First-principles data

[DD-PBE0 on HSE06 geometries] m-hafnia, Te_O center, charge +1, spin 1/2, on the O site with 3 Hf at a mean 2.08 Å, about C1 symmetry, nucleus: Hf with 6 O at 2.02 to 2.29 Å and 1 Te at 2.68 Å, 2.68 Å from the atom with the most spin (remark: this charge is never the stable one; the isotropic part lacks core polarization): isotropic ¹⁷⁷Hf hyperfine coupling a = 95.0 MHz, axial ¹⁷⁷Hf hyperfine coupling b (A∥ = a + 2b) = 12.0 MHz